Formula; Space group; System; Functional; Seebeck coefficient without doping at 900 K, with scattering in proportion to the density of states [μV/K]
Ba3Al2Sb4; Pnma; temperature: 900; scattering in proportion to the density of states in r2SCAN with spin-orbit coupling; 462
SrMo5O8; P21/c; temperature: 900, bands: hse06; Boltzmann transport with scattering in proportion to the density of states (r2SCAN's bands fitted to HSE06's, with spin-orbit coupling); -371